DFT results

* triclinic (C₂H₆)(CH₄)(HCl)₂(PBrF₂) [P1, No. 1]: r²SCAN+rVV10 mass density 1.62 g/cm^3, energy above the convex hull of competing phases 43 meV/atom, atomization energy per atom 3.48 eV per atom
* rhombohedral YSi₈O [R3̄m, No. 166], temperature: 300, mass of: Y, mass: 200.0: Boltzmann equation in r²SCAN, with Y's mass set to 200 coherence fraction κC/(κP + κC) at 300 K from r2SCAN BTE calculations with one element's mass modified 1.39 %, four-phonon contribution to the total scattering rate of heat-carrying phonons at 300 K with one element's mass modified (BTE, r2SCAN) 5.8 %, mean free path Λ50 at which the normalized cumulative κ_lat reaches 0.5 (r²SCAN BTE, one element's mass modified, T = 300 K) 54.7 nm, κph,a (300 K, r2SCAN BTE, modified mass for one atomic species) 37.93 W/(m K), κL along b at 300 K (r2SCAN, phonon BTE, modified mass for one element) 37.93 W/(m K), c-axis lattice thermal conductivity at 300 K from the Boltzmann transport equation in r2SCAN with the atomic mass of one element altered 8.10 W/(m K)
* Rb3Cu5Se5 [C2221]: r²SCAN+rVV10 mass density 4.20 g/cm^3, energy above the convex hull of competing phases 106 meV/atom, atomization energy per atom 3.40 eV per atom, density of states at the Fermi level 0.27 per eV per atom
* monoclinic Zr₅NbN₆ [C2/m, No. 12]: r²SCAN with the coupling to phonons electronic heat capacity coefficient γel (r2SCAN functional) 21.15 mJ/(mol K²)
* tetragonal Y₂ZnO₂ [I4/mmm, No. 139]: DFT (r2SCAN) average volume per atom 18 Å³ per atom
* hexagonal Hf₃Se₄ [P6₃/m, No. 176]: DFT (r2SCAN) average volume per atom 24 Å³ per atom
* hexagonal GaAl₃Se₆ [P6, No. 168]: DFT (r2SCAN) net magnetic moment μ 0.0 μB/atom
* rhombohedral NiPd(BO₃)₂ [R3̄, No. 148], temperature: 300, mass of: Pd, mass: 144.0: Boltzmann equation in r²SCAN+U, with Pd's mass set to 144 r2SCAN+U BTE mode-averaged phonon linewidth normalized by frequency at 300 K with mass substitution on one element 0.78 %, interband tunnelling share of the lattice thermal conductivity at 300 K (Boltzmann equation, r²SCAN+U, modified mass for one element) 0.71 %, ratio of four-phonon to total scattering for heat-transporting modes at T = 300 K in an r2SCAN+U BTE calculation with the mass of one atomic species altered 3.3 %, mean free path above which phonons carry half of the heat at 300 K (Boltzmann transport equation, r²SCAN+U, altered mass for one element) 97.5 nm